Simulation summary

| crystal | space group | functional | result |
|---|---|---|---|
| SrInGaTe4 | I-4, tetragonal | HSE06 | calculated smallest valence-to-conduction band separation at the same k-point 2.04 eV; ρ_calc 5.19 g/cm³ |
| Ge3Ir2Te3 | R-3 | HSE06 | calculated smallest valence-to-conduction band separation at the same k-point 0.89 eV |
| NbSeF3 | R3m, rhombohedral | r²SCAN+D4 | calculated smallest valence-to-conduction band separation at the same k-point 3.19 eV |
| CaMgBr4 | P2/m, monoclinic | HSE06 | calculated smallest valence-to-conduction band separation at the same k-point 5.23 eV |